Simulation summary

F on O's site in amorphous In-Zn oxide (In:Zn = 1:2)
functional: HISS
remark: a learned potential made the glass; not checked against measurements; some of the neutral vacancies are shallow in r2SCAN, and may ionise in a larger cell
standard deviation over sites of the Fermi level, counted upwards from the conduction band minimum, at which the ion takes two electrons and parts into a neutral O vacancy and a distant ion (charge +1): 0.24 eV

diamond-cubic Ge (Fd-3m), V_{Ge}-N_{Ge} complex, at the measured lattice, charge -3, C3v symmetry, local vibrational mode: the only one, 2-fold degenerate
functional: r²SCAN
mode kinetic energy fraction on the defect N: 0.92
squared amplitude of the normalized mass-weighted eigenvector on a Ge atom 1.96 Å from the defect N, largest of 3 such values: 0.03
2nd largest fractional contribution to the mode kinetic energy among the 3 Ge neighbours 1.96 Å away from the N of the defect: 0.03
kinetic energy fraction of the mode localised on the 3rd largest contributor of the 3 Ge neighbours at 1.96 Å from the defect N: 0.03

abstraction reaction Zn(C2H5)2 + O → Zn(CH3CH)(C2H5) + OH in the gas phase
functional: transition-state theory with Eckart tunneling on ωB97M-V//ωB97X-D3(BJ)
remark: in ωB97M-V at 300 °C it's limited by collisions, so only an upper bound; overstated, as the saddle lies below the reactants; the pair may be trapped as a complex
common logarithm of the limiting high-pressure reaction probability per collision at 100 °C: 0.0
common logarithm of the limiting high-pressure reaction probability per collision at 200 °C: 0.0
common logarithm of the limiting high-pressure reaction probability per collision at 300 °C: 0.0
common logarithm of the limiting high-pressure reaction probability per collision at 400 °C: 0.0

adsorbed HCN → adsorbed CN + adsorbed H on θ-CuAl2(101) with Al/Cu termination
functional: harmonic transition-state theory on optB88-vdW//rev-vdW-DF2
remark: the same calculation in rev-vdW-DF2 missed its lab check on barriers; a much lower path may exist
base-10 logarithm of the forward reaction rate constant in s⁻¹ at 200 °C: 0.2
base-10 logarithm of the forward reaction rate constant in s⁻¹ at 300 °C: 2.8
base-10 logarithm of the forward reaction rate constant in s⁻¹ at 400 °C: 4.5
log10 of the reverse rate coefficient in s⁻¹ per surface site at 300 °C, for unit coverages of the reacting species: 4.8
log10 of the probability of reaction per surface impingement from the gas at 300 °C: -1.4

adsorbed cyclo-CCH2CHCHCCHCHCH on the (100) surface of rhodium
functional: optB88-vdW//rev-vdW-DF2
remark: the same calculation in rev-vdW-DF2 missed its lab check
formation energy referenced to gas-phase CH4 and H2: 7.12 eV

gaseous TaCl4(O2CH), name: tetrachloro(formato)tantalum
functional: binary-encounter-Bethe (BEB) theory on G0W0 levels//ωB97X-D3(BJ)
remark: not checked against measurements
electron-impact ionization rate constant (Maxwellian EEDF, Te = 2 eV): 3.2e-16 m³/s
electron-impact ionization rate constant (Maxwellian EEDF, Te = 3 eV): 3.4e-15 m³/s
electron-impact ionization rate constant (Maxwellian EEDF, Te = 5 eV): 2.6e-14 m³/s
electron-impact ionization rate constant (Maxwellian EEDF, Te = 10 eV): 1.5e-13 m³/s

rutile SnO2 (P42/mnm), Ga on Sn's site next to a vacancy of O, charge +2, spin 1/2, about Cs symmetry, nucleus: Ga with 5 O at 1.84 to 2.19 Å, part of the defect, 2.19 Å from the atom with the most spin
functional: HSE
remark: the isotropic part lacks core polarization
gallium-69 hyperfine parameter along the principal axis of weakest coupling: -27.0 MHz
gallium-69 hyperfine parameter along the principal axis of second-strongest coupling: -28.8 MHz
largest-magnitude principal value of the ⁶⁹Ga hyperfine tensor: -31.1 MHz

clean Ru(0001), C atom (bonded to 2 H and 2 C; one of 2 alike) of intact adsorbed BuNH2, coverage 0.99 per nm²
functional: RPBE ΔSCF on r²SCAN+rVV10 geometries
remark: not checked against measurements
core-level C 1s binding-energy shift (relative to C bonded to 2 H and 2 C in gaseous BuNH2, a mean over 2 such atoms, after adding the adsorbate-free surface's work function): -0.77 eV